MACE-MPA-0 (machine-learned potential) run on RhNi4 (space group I4/mmm) finished: second-order elastic constant C44 = 137.2 GPa, polycrystalline Poisson's ratio ν (Hill average) = 0.303, longitudinal acoustic velocity (polycrystalline average) = 6.076 km/s, v_t (polycrystal) = 3.231 km/s, elastic Debye temperature θ_D = 473.4 K
r2SCAN run on KCsSSe (space group P3m1) finished: second-order elastic constant C44 = 9.84 GPa, polycrystalline Poisson's ratio ν (Hill average) = 0.287, longitudinal acoustic velocity (polycrystalline average) = 2.948 km/s, v_t (polycrystal) = 1.610 km/s, elastic Debye temperature θ_D = 158.8 K
PET-OMAD-S (machine-learned potential) run on Hf3Zr3GaSb2 (space group P-62m) finished: second-order elastic constant C44 = 65.54 GPa, polycrystalline Poisson's ratio ν (Hill average) = 0.292, longitudinal acoustic velocity (polycrystalline average) = 4.285 km/s, v_t (polycrystal) = 2.324 km/s, elastic Debye temperature θ_D = 279.8 K
MACE-MPA-0 (machine-learned potential) run on AlCrTiC (space group P6̄m2) finished: second-order elastic constant C44 = 114.9 GPa, polycrystalline Poisson's ratio ν (Hill average) = 0.228, longitudinal acoustic velocity (polycrystalline average) = 8.000 km/s, v_t (polycrystal) = 4.746 km/s, elastic Debye temperature θ_D = 675.9 K